adsorbate-free Ta(110), surface Ta atom (bonded to 10 Ta, and to 6 C of the adsorbate; 0.2 Å above the adsorbate-free surface's top heavy atom) beside intact adsorbed aniline, surface coverage 0.81 nm⁻²
functional: r2SCAN+rVV10
shortest bond length Ta-Ta: 2.93 Å
longest bond length Ta-Ta: 3.44 Å
shortest bond length Ta-C (to the adsorbate): 2.32 Å
longest bond length Ta-C (to the adsorbate): 2.49 Å